- silicon (Si) in P21/m, at 6 gigapascals: TASK theoretical band gap 0.6 eV; vs expt.: Si (crystalline, Fd-3m) at ambient pressure: band gap = 1.1 eV
- CoNb2 in I4/mcm: WC theoretical band gap 0.0 eV
- Cu3PtRh2 in Amm2: r2SCAN+SOC theoretical band gap 0.0 eV
- NiRu5 in P4/mmm: PBEsol+DMFT theoretical band gap 0.0 eV
- calcium selenogallate (CaGa2Se4) in P-42m: TM theoretical band gap 1.2 eV
- InAlPSb in Pmm2, at 0.5 GPa: AM05 theoretical band gap 0.4 eV
- C3OTa4 in Pm-3m: HSE theoretical band gap 0.0 eV
- Ca2F6Mg in P-31m, uniaxially strained by +3% along [0001]: HSE theoretical band gap 9.1 eV
- Cs2AsCl5 in I4mm, on the lattice of Fr2AsCl5: M06-SX theoretical band gap 4.5 eV
- Be3Mg2S4Se in Imm2: SCAN theoretical band gap 2.9 eV
- triiron silicide (Fe3Si) in Fm-3m, uniaxially strained by -2.4% along [001]: DFT-LDA theoretical band gap 0.0 eV; vs expt.: unstrained Fe3Si (Fm-3m): band gap = 0 eV (metallic, no gap)
- Au2MgO4 in I41/a: r²SCAN theoretical band gap 1.9 eV